Simulation summary

According to PBEsol ΔSCF on r2SCAN+rVV10 geometries, a surface Hf atom (bonded to 6 O, and to O of the adsorbate; 3.2 Å below the adsorbate-free surface's top heavy atom; one of 3 alike) beside intact adsorbed Hf(OMe)4 on amorphous HfO2 surface with OH at an areal density of 6.7 nm⁻² (coverage 0.84 per nm²) (remark: its lab check passed, but had no case like this; one small patch, and a learned potential made the glass; its calibration, in a metal, may not carry over; less sure for a transition metal in a compound) has a Hf 4f7/2 core-electron binding energy (CEBE) from the adsorbate-free substrate's vacuum level on a scale anchored to one measured line of 20.38 eV.